Calculated properties

We ran DFT (PBEsol) on the band of the symmetric C-H stretch of CH3 bonded to Si (3 modes per cell) at the reacting site before the step O-SiMe3* + AlMe2(OiPr) → O-AlMe(OiPr)* + SiMe4 (earlier: SiMe3(NMe2) binds at O-H and loses NMe2 as HNMe2) on low-cristobalite SiO2(101) (single-silanol coverage: 4.9 nm⁻²) (1.6 nm² cell) (remark: not checked against measurements) and found that its integrated IR absorption intensity per cell, polarised along the surface normal is 1.6 km/mol.
We ran r2SCAN meta-GGA on a Zn atom (bonded to 4 O and 1 H; to 4 O without the defect; 1.92 Å from the defect) at an O vacancy holding one H (charge +1; as H on metal; the missing O was bonded to 1 In, 1 Ga and 1 Zn; nearest metals In at 1.7 Å, Zn at 2.1 Å, Ga at 2.4 Å, In at 3.2 Å and In at 3.4 Å) in amorphous In-Ga-Zn oxide (In:Ga:Zn = 2:3:1) (remark: such values missed their lab check; a learned potential made the glass; includes a lasting rearrangement of the glass) and found that its ⁶⁷Zn quadrupolar coupling constant C_Q is 13.1 MHz and its electric field gradient asymmetry parameter is 0.79.
When the fcc Au Σ9 (221)[1-10] symmetric tilt GB (pulled along its normal at 0 K with the lateral lattice held, 76-site bicrystal 5.8 Å across at its narrowest with boundaries 13 Å apart, 450 eV cutoff) is calculated with RPBE (remark: not checked against measurements; usually a few % past an instability), the highest normal stress reached in ideal tensile deformation is 5.7 GPa.
When substitutional N on the O site adjacent to substitutional Ti on the Zr site (NO–TiZr) in m-ZrO2 (in its lowest form at each charge) is calculated with HSE06 hybrid DFT (remark: not checked against measurements), the V_rel (q = +3, E_F = VBM) is 0.3 Å^3, the relaxation volume (charge state +3, electron reservoir at the CBM) is -1.4 Å^3, the dE_f/dε_∥ ((001) biaxial strain, tension positive, charge state +3, E_F = E_VBM) is 89 meV/% and the linear coefficient of E_f(ε) for uniaxial stress in the [100] direction, ε > 0 in tension, charge state +3, ε_F at the VBM is 46 meV/%.